Simulation summary

Compound  Functional  Remark  Base-10 logarithm of the forward reaction rate constant in s⁻¹ at 200 °C  Base-10 logarithm of the forward reaction rate constant in s⁻¹ at 300 °C  Base-10 logarithm of the forward reaction rate constant in s⁻¹ at 400 °C  log10 of the reverse rate constant in s⁻¹ at 300 °C, per site at unit coverages
dissociation of adsorbed CHCHC(C)O into adsorbed CCHC(C)O and H on Mo(321)  harmonic transition-state theory on optB88-vdW//rev-vdW-DF2  the same calculation in rev-vdW-DF2 missed its lab check on barriers  8.4  9.3  9.9  5.4